Simulation summary

## α-cristobalite SiO2(101) with 4.9 single silanols per nm², band of the O-H stretch of weakly hydrogen-bonded OH bonded to Si (the higher in wavenumber of 2 such; one mode per cell) at the reacting site after the step O-Ru(C5H5)* + H2O + H2O → O-Ru(OH)* + CpH + H2O (earlier: RuCp2 binds at O-H and loses Cp as CpH), 1.6 nm² cell
rev-vdW-DF2 results
remark: the product may have lower forms
mean length of the bonds involved in the stretch: 0.978 Å